First-principles data

low-density a-InGaZnO$_{4}$ model with ρ = 5.24 g·cm⁻³, Zn atom (neighbours O at 1.84, 1.91 and 1.99 Å; nearest metal Ga at 2.73 Å; 2.75 Å from the defect) at an O vacancy (charge +2; the missing O was bonded to 2 Ga and 1 Zn; nearest metals Zn at 2.8 Å, Ga at 3.0 Å, Ga at 3.1 Å, Ga at 3.1 Å and Zn at 3.1 Å) by HSE06 ΔSCF on r2SCAN geometries (remark: not checked against measurements; a learned potential made the glass; includes a lasting rearrangement of the glass; without the cell's charged background, about 0.2 eV higher per unit of positive charge) -> zinc 2p core-level binding energy minus its mean value in the film without defects 1.24 eV
amorphous indium gallium zinc oxide with an atomic ratio of In:Ga:Zn = 1:3:6, Zn atom (neighbours O at 1.94, 1.97 and 2.04 Å; H at 1.69 Å; nearest metal Zn at 2.92 Å; 1.69 Å from the defect) at interstitial H (charge -1; as H on metal; nearest metals Zn at 1.7 Å, Zn at 1.7 Å, Ga at 2.6 Å, Zn at 2.7 Å and Ga at 3.0 Å) by HSE06 ΔSCF on r2SCAN geometries (remark: not checked against measurements; a learned potential made the glass; usually not the lowest form at this charge; without the cell's charged background, about 0.2 eV higher per unit of positive charge) -> zinc 2p core-level binding energy minus its mean value in the film without defects -0.10 eV
amorphous In-Zn oxide (In:Zn = 1:1), Zn atom (neighbours O at 1.97, 1.99, 2.04 and 2.11 Å; nearest metal In at 3.13 Å; 3.66 Å from the defect) at an O vacancy (charge +2; the missing O was bonded to 3 In; nearest metals In at 1.9 Å, In at 2.1 Å, In at 2.6 Å, Zn at 2.9 Å and Zn at 3.3 Å) by r2SCAN ΔSCF (remark: not checked against measurements; a learned potential made the glass; without the cell's charged background, about 0.2 eV higher per unit of positive charge) -> zinc 2p core-level binding energy minus its mean value in the film without defects 0.61 eV
amorphous indium gallium zinc oxide with an atomic ratio of In:Ga:Zn = 4:2:3, nearest metal to an H on metal at an O vacancy holding one H (charge -1; with two electrons trapped on metals) by HSE06 ΔSCF on r2SCAN geometries (remark: not checked against measurements; a learned potential made the glass; without the cell's charged background, about 0.2 eV higher per unit of positive charge; most sites may ionize in a larger cell; most sites are probably less stable than at charge +1) -> Zn 2p core-level shift (CLS) averaged over 5 Zn sites and referenced to the mean Zn binding energy in the defect-free film -0.17 eV, Zn 2p binding energy minus its mean value in the defect-free film (minimum over 5 Zn sites) -0.39 eV, ΔBE(Zn 2p) relative to the Zn mean in the defect-free film (max of 5 Zn sites) 0.20 eV
amorphous indium gallium zinc oxide with an atomic ratio of In:Ga:Zn = 5:1:3, Zn atom (neighbours O at 1.90, 1.95, 1.95 and 2.06 Å; nearest metal In at 2.99 Å), quenched structure 3, no defects by LAK ΔSCF on r2SCAN geometries (remark: not checked against measurements; a learned potential made the glass) -> zinc 2p core-level binding energy minus its mean value in the film without defects -0.14 eV
amorphous indium gallium zinc oxide with an atomic ratio of In:Ga:Zn = 3:1:2, Zn atom (neighbours O at 1.90, 1.99 and 2.09 Å; H at 1.65 Å; nearest metal Zn at 2.77 Å; 1.65 Å from the defect) at an O vacancy holding one H (charge +1; as H on metal; the missing O was bonded to 1 In, 1 Ga and 2 Zn; nearest metals Zn at 2.0 Å, Zn at 2.0 Å, In at 2.5 Å, Ga at 2.9 Å and Ga at 3.2 Å) by LAK ΔSCF on r2SCAN geometries (remark: not checked against measurements; a learned potential made the glass; without the cell's charged background, about 0.2 eV higher per unit of positive charge) -> zinc 2p core-level binding energy minus its mean value in the film without defects 0.18 eV
amorphous indium gallium zinc oxide with an atomic ratio of In:Ga:Zn = 3:1:1, Zn atom (neighbours O at 1.91, 1.99 and 2.00 Å; H at 1.62 Å; nearest metal In at 3.01 Å; 1.62 Å from the defect) at an O vacancy holding one H (charge -1; as H on metal; the missing O was bonded to 2 In and 1 Zn; nearest metals Ga at 1.1 Å, Zn at 1.8 Å, Zn at 2.0 Å, In at 3.3 Å and Zn at 3.4 Å) by r2SCAN ΔSCF (remark: not checked against measurements; a learned potential made the glass; it may ionize in a larger cell; metals trap two of the electrons, and in HSE06 such forms are almost never as stable as charge +1; without the cell's charged background, about 0.2 eV higher per unit of positive charge) -> zinc 2p core-level binding energy minus its mean value in the film without defects -0.02 eV
amorphous indium gallium zinc oxide with an atomic ratio of In:Ga:Zn = 1:1:4, Zn atom (neighbours O at 1.93, 1.97 and 2.00 Å; H at 1.65 Å; nearest metal Zn at 2.94 Å; 1.65 Å from the defect) at an O vacancy holding one H (charge -1; as H on metal; the missing O was bonded to 4 Zn; nearest metals Zn at 1.9 Å, Zn at 2.1 Å, Zn at 2.1 Å, Zn at 2.8 Å and Zn at 3.0 Å) by HSE06 ΔSCF on r2SCAN geometries (remark: not checked against measurements; a learned potential made the glass; it may ionize in a larger cell; metals trap two of the electrons, and in HSE06 such forms are almost never as stable as charge +1; without the cell's charged background, about 0.2 eV higher per unit of positive charge) -> zinc 2p core-level binding energy minus its mean value in the film without defects 0.10 eV
amorphous Ga-Zn-O with Ga:Zn = 1:1, Zn atom (neighbours O at 1.80, 1.88 and 1.98 Å; nearest metal Zn at 2.71 Å; 2.51 Å from the defect) at an O vacancy (charge +2; the missing O was bonded to 2 Ga and 2 Zn; nearest metals Ga at 1.8 Å, Ga at 2.4 Å, Zn at 2.5 Å, Zn at 2.8 Å and Zn at 2.8 Å) by LAK ΔSCF on r2SCAN geometries (remark: not checked against measurements; a learned potential made the glass; includes a lasting rearrangement of the glass; without the cell's charged background, about 0.2 eV higher per unit of positive charge) -> zinc 2p core-level binding energy minus its mean value in the film without defects 0.39 eV
amorphous indium gallium zinc oxide with an atomic ratio of In:Ga:Zn = 1:1:2, Zn atom (neighbours O at 2.05, 2.06, 2.07, 2.10 and 2.31 Å; nearest metal Zn at 2.82 Å), quenched structure 5, no defects by LAK ΔSCF on r2SCAN geometries (remark: not checked against measurements; a learned potential made the glass) -> zinc 2p core-level binding energy minus its mean value in the film without defects 0.44 eV
amorphous HfO$_{2}$/amorphous In$_{3}$GaZn$_{2}$O$_{8}$ heterostructure, Zn atom (bonded to 3 O at 1.84 to 2.07 Å and 1 N at 1.92 Å; bonded to the added N; 1.9 Å into the amorphous In3GaZn2O8 from the interface) at N on O's site with added H (charge +3; spin moment 1 μB; 1.8 Å into the amorphous In3GaZn2O8 from the interface) in a stack by HSE06 ΔSCF (remark: atoms' shifts narrowly missed their lab check; one small model of the interface; the mean of any spin-split line; includes a wider rearrangement of the stack; atoms move off their sites; a lower structure may be missing) -> ΔE$_{B}$(Zn 2p) relative to the same atom in the defect-free system 0.48 eV
amorphous In-Zn-O with In:Zn = 2:1, Zn atom (neighbours O at 2.01, 2.03, 2.12 and 2.25 Å; H at 1.71 Å; nearest metal Zn at 2.88 Å; 1.71 Å from the defect) at an O vacancy holding two H (charge 0; as two H on metals; the missing O was bonded to 2 In and 2 Zn; nearest metals In at 2.1 Å, Zn at 2.2 Å, Zn at 2.3 Å, In at 2.3 Å and Zn at 3.3 Å) by LAK ΔSCF on r2SCAN geometries (remark: not checked against measurements; a learned potential made the glass) -> zinc 2p core-level binding energy minus its mean value in the film without defects 0.05 eV
wurtzite ZnO (P6$_{3}$mc, hexagonal), defect pair of an oxygen monovacancy and sulfur substituting for oxygen (V$_{O}$–S$_{O}$), charge 0, atom: Zn with 2 O at 2.00 Å, 1 S at 2.27 Å and 2 Zn at 2.63 to 2.64 Å, 1.6 Å from the defect by PBEsol ΔSCF on r2SCAN geometries (remark: such values missed their lab check, which had only other elements) -> Zn 2p BE shift vs. pristine crystal 0.55 eV
amorphous indium gallium zinc oxide with an atomic ratio of In:Ga:Zn = 1:2:1, Zn atom (neighbours O at 1.91, 1.94, 2.06 and 2.10 Å; nearest metal Zn at 2.77 Å; 3.77 Å from the defect) at interstitial H (charge +1; as a hydroxyl; nearest metals Ga at 2.5 Å, Ga at 2.5 Å, In at 2.6 Å, Ga at 2.9 Å and Ga at 3.3 Å) by r2SCAN ΔSCF (remark: not checked against measurements; a learned potential made the glass; without the cell's charged background, about 0.2 eV higher per unit of positive charge) -> zinc 2p core-level binding energy minus its mean value in the film without defects 0.30 eV
amorphous In-Zn-O with In:Zn = 1:3, Zn atom (neighbours O at 1.97, 1.99, 2.00 and 2.05 Å; nearest metal Zn at 2.96 Å; 3.71 Å from the defect) at an O vacancy (charge +2; the missing O was bonded to 3 In and 1 Zn; nearest metals Zn at 1.7 Å, In at 2.6 Å, In at 2.7 Å, In at 2.8 Å and Zn at 3.2 Å) by r2SCAN ΔSCF (remark: not checked against measurements; a learned potential made the glass; includes a lasting rearrangement of the glass; without the cell's charged background, about 0.2 eV higher per unit of positive charge) -> zinc 2p core-level binding energy minus its mean value in the film without defects 0.31 eV
amorphous indium gallium zinc oxide with an atomic ratio of In:Ga:Zn = 1:3:2, Zn atom (neighbours O at 2.01, 2.02, 2.06 and 2.23 Å; H at 1.78 Å; nearest metal In at 2.97 Å; 1.78 Å from the defect) at interstitial H (charge -1; as H on metal; nearest metals Zn at 1.8 Å, In at 1.9 Å, Ga at 2.7 Å, In at 3.2 Å and Ga at 3.2 Å) by LAK ΔSCF on r2SCAN geometries (remark: not checked against measurements; a learned potential made the glass; usually not the lowest form at this charge; without the cell's charged background, about 0.2 eV higher per unit of positive charge) -> zinc 2p core-level binding energy minus its mean value in the film without defects -0.42 eV
amorphous In-Zn-O with In:Zn = 1:2, random atom, pristine by LAK ΔSCF on r2SCAN geometries (remark: not checked against measurements; a learned potential made the glass) -> Zn 2p BE shift vs. the defect-free film's Zn mean (lowest of 4 sites) -0.10 eV, XPS binding-energy shift of Zn 2p from the zinc average in the defect-free film (highest value among 4 sites) 0.64 eV, site-to-site variation (1σ) in the Zn 2p core-level shift across 4 sites 0.33 eV
α-Al2O3 (R-3c), C on Al's site next to Zn on Al's site, charge 0, atom: Zn with 6 O at 1.91 to 2.19 Å, part of the defect by PBEsol ΔSCF on r2SCAN geometries (remark: such values missed their lab check, which had only other elements) -> Zn 2p core-level shift with respect to Zn_Al in the -1 charge state 0.76 eV
amorphous In-Zn oxide (In:Zn = 1:5), Zn atom (with a share of the trapped electrons; neighbours O at 1.95, 1.99 and 2.02 Å; nearest metal Zn at 2.44 Å; 3.89 Å from the defect) at an O vacancy holding one H (charge -1; as H on metal; the missing O was bonded to 4 Zn; nearest metals Zn at 1.8 Å, Zn at 1.9 Å, Zn at 2.1 Å, Zn at 2.7 Å and Zn at 3.1 Å) by HSE06 ΔSCF on r2SCAN geometries (remark: not checked against measurements; a learned potential made the glass; it may ionize in a larger cell; metals trap two of the electrons, and in HSE06 such forms are almost never as stable as charge +1; without the cell's charged background, about 0.2 eV higher per unit of positive charge) -> zinc 2p core-level binding energy minus its mean value in the film without defects -0.15 eV
amorphous In-Zn-O with In:Zn = 5:1, Zn atom (neighbours O at 1.89, 1.92, 2.00 and 2.01 Å; nearest metal In at 2.93 Å), quenched structure 2, no defects by LAK ΔSCF on r2SCAN geometries (remark: not checked against measurements; a learned potential made the glass) -> zinc 2p core-level binding energy minus its mean value in the film without defects -0.01 eV
amorphous Ga-Zn oxide (Ga:Zn = 1:2), Zn atom (with a share of the trapped electrons; neighbours O at 1.99, 2.04 and 2.06 Å; nearest metal Ga at 2.57 Å; 1.63 Å from the defect) at an O vacancy (charge 0; the missing O was bonded to 1 Ga and 2 Zn; nearest metals Ga at 1.5 Å, Zn at 1.6 Å, Zn at 2.0 Å, Ga at 3.1 Å and Zn at 3.6 Å) by r2SCAN ΔSCF (remark: not checked against measurements; a learned potential made the glass) -> zinc 2p core-level binding energy minus its mean value in the film without defects 0.05 eV
amorphous indium gallium zinc oxide with an atomic ratio of In:Ga:Zn = 5:1:6, Zn atom (with a share of the trapped electrons; neighbours O at 1.99, 2.00 and 2.01 Å; nearest metal Ga at 2.54 Å; 1.72 Å from the defect) at an O vacancy (charge 0; the missing O was bonded to 1 In, 1 Ga and 1 Zn; nearest metals Ga at 1.5 Å, Zn at 1.7 Å, In at 2.4 Å, Zn at 3.2 Å and In at 3.7 Å) by r2SCAN ΔSCF (remark: not checked against measurements; a learned potential made the glass) -> zinc 2p core-level binding energy minus its mean value in the film without defects -0.20 eV
amorphous Ga-Zn-O with Ga:Zn = 5:1, Zn atom (neighbours O at 2.01, 2.01 and 2.15 Å; H at 1.68 Å; nearest metal Ga at 3.06 Å; 1.68 Å from the defect) at interstitial H (charge -1; as H on metal; nearest metals Zn at 1.7 Å, Ga at 1.7 Å, Zn at 3.1 Å, Ga at 3.2 Å and Zn at 3.2 Å) by r2SCAN ΔSCF (remark: not checked against measurements; a learned potential made the glass; usually not the lowest form at this charge; includes a lasting rearrangement of the glass; without the cell's charged background, about 0.2 eV higher per unit of positive charge) -> zinc 2p core-level binding energy minus its mean value in the film without defects 0.58 eV